Simulation summary

gaseous Pd(OH)2, name: dihydroxopalladium / ωB97M-V//ωB97X-D3(BJ) / Pd 4d character of the excess-electron orbital in the relaxed anion 55 % / O 2p character of the excess-electron orbital in the relaxed anion 17 % / Pd 5s character of the excess-electron orbital in the relaxed anion 14 % / excess-electron orbital weight outside the occupied free-atom shells (relaxed anion) 13 % / RMS orbital radius of the additional electron in the relaxed negative ion 1.5 angstrom
gaseous PdCl, name: palladium monochloride / ωB97M-V//ωB97X-D3(BJ) / Pd 4d character of the excess-electron orbital in the relaxed anion 71 % / Cl 3p character of the excess-electron orbital in the relaxed anion 14 % / Pd 5s character of the excess-electron orbital in the relaxed anion 9 % / excess-electron orbital weight outside the occupied free-atom shells (relaxed anion) 6 % / RMS orbital radius of the additional electron in the relaxed negative ion 1.5 angstrom
gaseous Pd(O2CH)2, name: bis(formato)palladium / ωB97M-V//ωB97X-D3(BJ) / Pd 4d character of the excess-electron orbital in the relaxed anion 66 % / O 2p character of the excess-electron orbital in the relaxed anion 29 % / RMS orbital radius of the additional electron in the relaxed negative ion 1.6 angstrom
gaseous Pd(hfac), name: (hexafluoroacetylacetonato)palladium / ωB97M-V//ωB97X-D3(BJ) / Pd 4d character of the excess-electron orbital in the relaxed anion 86 % / O 2p character of the excess-electron orbital in the relaxed anion 6 % / C 2p character of the excess-electron orbital in the relaxed anion 4 % / RMS orbital radius of the additional electron in the relaxed negative ion 1.4 angstrom